Calculations on a normal Si-Si bond close to the Si(001)/SiO$_{2}$ interface in model 3 (1.6 Å into the Si from interface 1, total charge +1, reaction: Si-H-Si → Si-Si + H on a nearby anion) with HISS (remark: one path at one site in one model; not checked against measurements) yield an E$_{a}$ (forward) of 1.72 eV.
With DFT-HSE06, we obtain for wurtzite GaN co-doped with Be (16.7% of cation sites) and Si (16.7% of cation sites) (stress-free, one quasi-random Ga32Be8Si8N48 cell) (remark: not checked against measurements) a clamped static relative permittivity perpendicular to the c axis of 9.82 and an ε$_{33}$^S (static) of 10.68.